1. amorphous Ga-Zn oxide (Ga:Zn = 1:5), O atom (bonded to 1 Ga and 3 Zn; 3.20 Å from the defect) at interstitial H (charge -1; as a hydroxyl; nearest metals Zn at 2.5 Å, Zn at 2.6 Å, Zn at 2.7 Å, Zn at 2.8 Å and Zn at 2.9 Å): r2SCAN meta-GGA (remark: not checked against measurements; a learned potential made the glass; metals trap two of the electrons, and in HSE06 such forms are almost never as stable as charge +1; includes a lasting rearrangement of the glass; without the cell's charged background, about 0.2 eV higher per unit of positive charge; with the core hole its sign may differ) initial-state O 1s core-level binding energy shift relative to the O average in the defect-free film 0.82 eV, defect-induced initial-state shift in the O 1s binding energy of the same atom 0.70 eV
2. amorphous phase of In-Ga-Zn-O with 1:3:2 cation stoichiometry, O atom (bonded to 1 Ga and 2 Zn; 2.60 Å from the defect) at interstitial H (charge -1; as a hydroxyl; nearest metals Ga at 2.4 Å, Ga at 2.7 Å, Ga at 2.7 Å, Zn at 2.7 Å and Zn at 2.7 Å): r2SCAN meta-GGA (remark: not checked against measurements; a learned potential made the glass; metals trap two of the electrons, and in HSE06 such forms are almost never as stable as charge +1; includes a lasting rearrangement of the glass; without the cell's charged background, about 0.2 eV higher per unit of positive charge; with the core hole its sign may differ) initial-state O 1s core-level binding energy shift relative to the O average in the defect-free film -0.31 eV, defect-induced initial-state shift in the O 1s binding energy of the same atom -0.05 eV
3. amorphous indium-gallium oxide (2:1 In:Ga), O atom (neighbours Ga at 1.84 Å (which has 4 O), Ga at 1.92 Å (4 O), In at 2.18 Å (5 O); 3.68 Å from the defect) at an O vacancy holding one H (charge +1; as H on metal; the missing O was bonded to 1 In and 2 Ga; nearest metals In at 1.6 Å, Ga at 1.9 Å, Ga at 3.2 Å, In at 3.2 Å and Ga at 3.3 Å): r2SCAN meta-GGA (remark: not checked against measurements; a learned potential made the glass; includes a lasting rearrangement of the glass; without the cell's charged background, about 0.2 eV higher per unit of positive charge; with the core hole its sign may differ) initial-state O 1s core-level binding energy shift relative to the O average in the defect-free film 0.30 eV, defect-induced initial-state shift in the O 1s binding energy of the same atom -0.57 eV
4. amorphous phase of In-Ga-Zn-O with 1:4:1 cation stoichiometry, O atom (bonded to 1 In and 2 Ga; 3.25 Å from the defect) at an O vacancy (charge +2; the missing O was bonded to 2 In and 1 Ga; nearest metals In at 2.3 Å, Ga at 2.7 Å, In at 2.8 Å, Ga at 3.1 Å and Ga at 3.3 Å): r2SCAN meta-GGA (remark: not checked against measurements; a learned potential made the glass; without the cell's charged background, about 0.2 eV higher per unit of positive charge; with the core hole its sign may differ) initial-state O 1s core-level binding energy shift relative to the O average in the defect-free film 0.12 eV, defect-induced initial-state shift in the O 1s binding energy of the same atom 0.03 eV